Simulation summary

Formula, Space group, System, Functional, Result
Ca10P6O24Se(01-11) surface, "P-3, #147", "terminated by half a plane of O, with half a plane of Ca, half a plane of O and O beneath", r2SCAN, outward displacement of the outermost O atoms relative to the slab centre -0.07 Å
BiAl2As(0 0 1) surface, "I-42d, #122", "terminated by half a plane of Al, with BiAs beneath", r²SCAN+rVV10, bulk CBM minus lowest unoccupied surface-state energy 0.33 eV; mean tensile surface stress (τ11 + τ22)/2 0.3 N/m